First-principles data

| Compound | Symmetry | Method | Result |
|---|---|---|---|
| MgNiPdAl | I4/mmm | r2SCAN | formation energy -0.60 eV per atom |
| MgIn2Se4 | Fd-3m | r2SCAN | lowest optical phonon at the zone centre (negative if imaginary) 43.03 cm⁻¹; mean lattice thermal conductivity at 300 K 3.477 W/(m K); mean lattice thermal conductivity at 300 K with a single isotope of each element 3.496 W/(m K) |